## the MnP-type NiSi(010) / one sheet of h-BN / MnP-type NiSi(010) junction, listed from the bottom up, matched at 3:16:3 surface cells, strained by up to 2%, each crystal's close-packed rows turned from the last one's by 10° then 10°, taking the sheet's zigzag rows
r²SCAN+rVV10 results
remark: an idealized interface; a layer is distorted or partly rebuilt; a lower structure may exist
interlayer spacing (between the h-BN and the upper NiSi): 3.31 Å
shortest B-Si distance (between the h-BN and the upper NiSi): 3.17 Å
shortest B-Ni distance (between the h-BN and the upper NiSi): 2.71 Å
shortest N-Si distance (between the h-BN and the upper NiSi): 2.95 Å
shortest N-Ni distance (between the h-BN and the upper NiSi): 2.15 Å